HSE gives a Ge_Al-O_N pair in wurtzite AlN (charge -1, spin 1/2, about C1 symmetry, nucleus: Al with 4 N at 1.88 to 1.90 Å, 5.15 Å from the atom with the most spin) (remark: this charge is never the stable one; the isotropic part lacks core polarization) a smallest-magnitude principal value of the ²⁷Al hyperfine tensor of 14.7 MHz, a ²⁷Al principal hyperfine constant A_ii (middle in magnitude) of 15.1 MHz and a largest-magnitude principal value of the ²⁷Al hyperfine tensor of 17.8 MHz.

HSE gives a Pb_Al center in α-Al2O3 in R-3c (charge 0, spin 1/2, about C3 symmetry, nucleus: Al with 6 O at 1.83 to 2.01 Å, 3.37 Å from the atom with the most spin, mean of 3 alike) (remark: the isotropic part lacks core polarization) a smallest-magnitude principal value of the ²⁷Al hyperfine tensor of -2.71 MHz, a ²⁷Al principal hyperfine constant A_ii (middle in magnitude) of -3.79 MHz and a largest-magnitude principal value of the ²⁷Al hyperfine tensor of -4.24 MHz.